{"formula": "SiO₂ (amorphous, surface OH: 4.1 nm⁻²)", "case": "band of the bend of OH bonded to Si (mixed with the Si-O stretch of OH bonded to Si; one mode per cell) at the reacting site after the step O-H* + (O)2Hf(NEtMe)2* → (O)3Hf(NEtMe)* + HNEtMe (earlier: Hf(NEtMe)4 binds at O-H and loses NEtMe as HNEtMe, then the grafted group loses NEtMe as HNEtMe to another O-H), 1.5 nm² cell", "xc": "r2SCAN+rVV10", "remark": "not checked against measurements; one small patch, and a learned potential made the glass; the product may have lower forms", "surface-normal component of the infrared intensity per cell [km/mol]": 45}